Calculated properties

r2SCAN predicts that Lu₁₇Al₆MoO₃₆ (P1, No. 1) has a mass per unit volume of 8.58 g/cc, a signed distance to the hull of all other phases (positive above) of 54 meV/atom and an E_coh per atom of 6.99 eV/atom.
r2SCAN+rVV10 gives Dy6Co2Sn (Immm) a mass per unit volume of 9.12 g/cc, a signed distance to the hull of all other phases (positive above) of 33 meV/atom and a DOS at the Fermi level of 0.64 per eV per atom.